tetragonal AgO (silver oxide) [P4₂/mmc, no. 131] by PBEsol -> electronic density of states near the Fermi level (within about 0.2 eV) 0.439 states/eV per atom, average electron speed at the Fermi level 3.613 10⁵ m/s
rhombohedral Ba₂N (barium nitride) [R-3m, no. 166], (11-20) facet, 5.9 Å film by LDA -> surface energy γ 0.7 J m-2
orthorhombic Sn₂S₃Te [Ima2, no. 46] by PBE+D3(BJ) (remark: doubtful: it includes the strain energy of another functional's geometry) -> formation energy per atom -0.4 eV per atom
C14 CaMg₂, (10-10) facet, 10.8 Å film by PBEsol -> nearest-neighbor distance averaged over all atoms 3.206 Å, vertical distance between the film's topmost and bottommost nuclei 9.076 Å, shortest interatomic distance 3.044 Å
cubic intermetallic Fe₃Sn [Fm-3m, no. 225], point defect Pb_Sn, 1 in 8 by PBEsol -> electronic density of states near the Fermi level (within about 0.4 eV) 0.890 states/eV per atom, near-EF spin polarization -37.61 %, total spin magnetic moment of the cell 49.62 μB, largest on-site spin moment 2.566 μB
rhombohedral BiSb₃STe₅ [R3m, no. 160], point defect As_Te (site 1 of 5), 1 in 20 by MACE-MPA-0+D3(BJ) (machine-learned potential) -> substitution energy E_sub 0.5 eV
monoclinic HfMoN₂O₂ [C2/m, no. 12], (110) facet, 11.2 Å film by r2SCAN -> ionization energy 6.2 eV
hexagonal Ba₂ScCAs [P-6m2, no. 187] by PET-OMat-S (machine-learned potential) -> formation energy per atom -0.1 eV per atom
trigonal ScIn₂GaN₄ (scandium indium gallium nitride) [P3m1, no. 156], point defect V_Sc×, 32-atom cell, from the pure elements by SevenNet-0 (machine-learned potential) -> E_form 9.1 eV
tetragonal Ti₂CN [P4/mmm, no. 123] by GFN1-xTB (tight binding) -> θD from the mean sound velocity 772.2 K
orthorhombic HfTa₂Nb₂C₅ (hafnium tantalum niobium carbide) [Imm2, no. 44], (010) facet, 9.0 Å film by PET-OMAD-S (machine-learned potential) -> surface energy γ 1.6 J m-2
LaB6 [Pm-3m] by r2SCAN -> electronic density of states near the Fermi level (within about 0.2 eV) 0.119 states/eV per atom